DFT results

formula, symmetry, system, functional, result
ordered In₀.₅Al₀.₅P, I4̄2d, Mg substitutional on Al (Mg_Al), r²SCAN with HSE06 band edges, unpaired-electron count n_unp at a net charge of 0 1; unpaired-electron count n_unp at a net charge of -1 0.00
(4 0 1̄) C₉H₆CoN₆O₂ surface, C2/m, "N (out of C₂H₄N) termination above 3 N (out of C₂N₃), 2 C (out of C₂N₃), H₂N, N, 2 O, C, C₂H₄ (out of C₂H₄N) and 2 C, from the bulk band edges", HSE06, ionization potential (IP) 6.72 eV
PbSb2O6-type CaSb₂O₆, P3̄1m, -, r²SCAN with HSE06 band edges, Fermi-level limit for hole doping measured upward from the top of the valence band 1.32 eV; n-type doping limit (E_CBM − EF) -0.49 eV
Ti-Pd-Al compound TiPdAl, P6₃/mmc, "(101̄0) facet, PdAl termination above 2 Ti", r2SCAN, average surface energy 2.07 J/m^2; average tensile surface stress (τ11 + τ22)/2 3.2 N/m